Simulation summary

PBEsol run on FeCo3Ni8 in P-31m finished: elastic tensor component C13 = 128.8 GPa, elastic tensor component C33 = 435.1 GPa, elastic tensor component C44 = 91.99 GPa, largest atomic spin magnetic moment = 2.724 μ_B, Poisson's ratio ν_H in the Hill approximation = 0.297, longitudinal wave speed c_L in a polycrystal = 6.370 km s⁻¹
AM05 run on Ru5Ta(10-10) in P-62m, thickness t = 16.4 Å finished: N(E) within ~0.2 eV of E_F = 1.071 states/eV per atom
rVV10 run on MgTeMoO6 in P21212 (remark: doubtful) finished: directional harmonic mean hole mass ⟨1/m_h*⟩⁻¹ = 2.717 m0
HSE06 run on Mo6PtGa in Pm-3, neutral Mo vacancy, 32-atom cell, from the pure elements (remark: doubtful: it includes the strain energy of another functional's geometry) finished: ΔE_f = 3.4 eV
PBEsol run on HgCd3Se3Te in P3m1, neutral cadmium-site vacancy (site 2 of 3), 32-atom host supercell finished: computed E_LUMO − E_HOMO = 0.000 eV
MACE-MPA-0+D3(BJ) (machine-learned potential) run on Bi4SrBaO8 in Cm finished: Hill-averaged shear modulus G_H = 15.28 GPa, polycrystalline Young's modulus (Hill) = 37.65 GPa, highest zone-center phonon frequency of the computed cell = 647.9 cm⁻¹, mixing energy relative to SrBi2O4 and BaBi2O4 in the C2/m structure = 4.004 meV per atom, Poisson's ratio ν_H in the Hill approximation = 0.232
LDA run on LaBiO4 in C2/c (remark: doubtful: it includes the strain energy of another functional's geometry) finished: E_form = -2.3 eV atom⁻¹
HSE06 run on Cu2MgSiSe3Te(010) in Cm, thickness t = 4.1 Å finished: ionization potential (IP) = 6.0 eV